| Compound | System | Method | Remark | Result |
|---|---|---|---|---|
| InGaZnO₄ (amorphous, quench rate = 270 K/ps) | O atom (bonded to 1 In and 3 Zn; 2.48 Å from the defect) at an O vacancy (charge +2; the missing O was bonded to 2 In and 1 Zn; nearest metals Zn at 2.0 Å, In at 2.5 Å, In at 2.6 Å, Zn at 2.8 Å and Zn at 3.0 Å) | LAK on r²SCAN geometries | such values missed their lab check; a learned potential made the glass; includes a lasting rearrangement of the glass; the sign means little, as η is near 1 | ¹⁷O quadrupole coupling constant (C_Q) 2.50 MHz |
| Si(111), H-capped at every top Si atom, with F in place of 7.8 H per nm² | removal of one surface atom as SiF(g), cell area 1.15 nm² | RPBE//r²SCAN+rVV10 | not checked against measurements; an upper bound | ΔE_rem (minimum over sites found, any ligands supplied by the surface) 4.97 eV |
| isolated neutral Li–Rh atom pair | lowest-energy electronic solution found, vs. two non-interacting atoms | scalar-relativistic PBE0 | not checked against measurements | interatomic potential at 0.1 Å 9135.5 eV; interatomic potential at 0.125 Å 6291.1 eV; interatomic potential at 0.15 Å 4553.1 eV; interatomic potential at 0.2 Å 2671.5 eV; interatomic potential at 0.25 Å 1733.1 eV; interatomic potential at 0.3 Å 1173.0 eV |
| SiCl/TiSi(210) (Si termination, lattice parameters b < c < a) | - | RPBE//rev-vdW-DF2 | the same calculation in rev-vdW-DF2 missed its lab check | reaction energy to form it from the gases SiH₄, HCl and H₂ -0.53 eV |
| bare α-Al2O3(0001) | Cl atom (bonded to Hf) of intact adsorbed HfCl4, coverage 0.73 per nm² | PBEsol ΔSCF on r²SCAN+rVV10 geometries | its lab check passed, but had no case like this; at best metastable, as a reacted form is lower | Cl 2p3/2 XPS binding energy referred to the vacuum level of the surface before adsorption and calibrated to a single measured peak 203.38 eV |
| the reaction MoH(CO)* → MoH* + CO* on Mo(110) | - | RPBE//rev-vdW-DF2 | - | activation barrier relative to the adsorbed reactant 0.51 eV |
| monoclinic (P21/c) ZrO2 with Al on 6.25% of the cation sites and compensating vacancies on 1.56% of the O sites | stress-free, one quasi-random Zr30Al2O63 cell | HSE06 on r²SCAN+rVV10 geometries | not checked against measurements | top of the occupied states relative to that of the polar Pca2_1 phase, anion-aligned 0.05 eV; CBM position referenced to the CBM of the polar Pca21 phase, using anion alignment 0.10 eV |
| V_N near the SiO₂/Si₃N₄ interface | 1.8 Å from interface 1 in a-Si₃N₄, coordinated by 3 Si | HISS | one site in one model; a metastable level in HSE06; the defect moves or rebonds away from this site; the same calculation in HSE06 missed its lab check | ε(+1/0) − E_VBM, a-Si₃N₄ 2.96 eV; ε(0/-1) − E_VBM, a-Si₃N₄ 3.07 eV |
| hexagonal CdSe | Hf_Cd defect, growth conditions chosen to minimise the dopant's formation energy, chemical potentials of -1.73 eV (Hf) and 0 eV (Cd) referenced to the elements | r²SCAN+rVV10 with HSE06 band edges + a hydrogenic model with r²SCAN's band mass | not checked against measurements | defect formation energy at the valence band maximum (q = +1) 0.29 eV; defect formation energy at the valence band maximum (q = 0) 1.86 eV |
| elementary step CCCC* + * → CCC* + C* on Ru(101̄5) | - | rev-vdW-DF2 | this method missed its lab check | activation barrier relative to the adsorbed reactant 1.07 eV |
| clean TiN(100) | reaction MoO2Cl2 → MoO2Cl* + Cl* at a full inhibitor layer of 1,2,4-triazole (bound by triazole → C2H2N3* + ½ H2; 5.6 per nm²), lateral cell area 1.78 nm², under 10 Pa of gas | transition-state theory on rev-vdW-DF2//r²SCAN+rVV10 | not checked against measurements; with estimated vibrations | log10(k_−1/s⁻¹) for the reverse step at 400 °C 2.1 |
| (1̄11) facet of monoclinic HfO₂ bearing 2.3 terminal and 6.9 bridging chlorine atoms per square nanometer | MoOCl4 adsorbed, lateral cell area 1.31 nm², under 10 Pa of gas | transition-state theory on r²SCAN+rVV10 | not checked against measurements; includes the strain of a crowded layer | base-10 logarithm of the equilibrium fractional coverage of the intact adsorbate at 250 °C, without reactions -7.8 |